Simulation summary

formula & symmetry & system & method & remark & formation energy per atom [eV atom⁻¹] & measured \\
\hline
NaGaF₄ & I4̄m2 & - & GGA-PBE & - & -2.57 & - \\
Au2CuInBi & P3m1 & - & GGA-PBE & - & -0.01 & - \\
SnReS₂Se₂ & P2/m & - & rev-vdW-DF2 & - & -0.29 & - \\
In₅BN₆ & P31m & - & PET-MAD-S 1.6 (machine-learned potential) & - & -0.14 & - \\
GdGa₂AlO₆ & Cm & - & GGA-PBE & - & -2.44 & - \\
NbW & R3̄m & - & PET-OMat-S (machine-learned potential) & - & 0.36 & - \\
SnSb₂O₆ & R3 & - & PBE+D3(BJ) & - & -1.24 & - \\
NiRhCo₂ & R3̄m & - & GGA-PBEsol & - & 0.09 & - \\
Pd4GeSi & P-6 & - & PET-OMAD-S (machine-learned potential) & - & -0.68 & - \\
IrPtCu₆ & P6̄m2 & - & GGA-PBE & - & 0.02 & - \\
Nb₃CN₂ & P3̄m1 & - & DFT-LDA & doubtful: it includes the strain energy of another functional's geometry & -1.31 & - \\
CaTiGa₄ & P6/mmm & - & GGA-PBEsol & - & -0.34 & - \\
In3GaN4 & R3m & - & GGA-PBEsol & - & -0.08 & - \\
Sb₂Al₂P₃As & Amm2 & - & revPBE & doubtful: it includes the strain energy of another functional's geometry & 0.00 & - \\
CoAgGa₂ & Amm2 & - & MACE-MPA-0 (machine-learned potential) & - & 0.03 & - \\
Ga2AlBSb4 & R3m & - & DFT-LDA & - & 0.09 & - \\
Zr₃Si₃N₈ & R3 & - & PET-OMat-S (machine-learned potential) & - & -1.16 & - \\
marcasite-type CrSb₂ & - & - & DFT-LDA & - & 0.16 & - \\
HfGeSi₂O₈ & Pmmm & - & SevenNet-0 (machine-learned potential) & - & -2.47 & - \\
SrFeCO₂ & P4/mmm & - & r²SCAN & doubtful: it includes the strain energy of another functional's geometry & -0.96 & - \\
B20 NiSi & P2₁3 & - & r²SCAN & - & -0.37 & NiSi (Pnma): formation enthalpy -20.6 kcal/mol (298 K) \\
WC-type NbN & - & - & PET-MAD-S 1.6 (machine-learned potential) & - & -1.37 & NbN (hexagonal): formation enthalpy -55.9 kcal/mol (298 K) \\
Zn₃S₂Se & P3m1 & - & PW91 & doubtful: it includes the strain energy of another functional's geometry & -0.80 & - \\
Pb₂Sc₂Se₅ & P3m1 & P3m1 order with 29% unlike pairs & rev-vdW-DF2 & - & -1.08 & - \\